formula  symmetry  functional  result
CsBiTe2  R3m  PET-OMat-S+D3(BJ) (machine-learned potential)  heat of formation -0.61 eV atom⁻¹
orthorhombic TlRb2I3  #71  DFT (PBEsol)  Voigt–Reuss–Hill shear modulus 5.70 GPa; Hill Young's modulus EH 14.93 GPa; VRH Poisson's ratio 0.310; longitudinal wave velocity of the polycrystalline aggregate 2.130 km s⁻¹; polycrystalline transverse sound velocity 1.117 km s⁻¹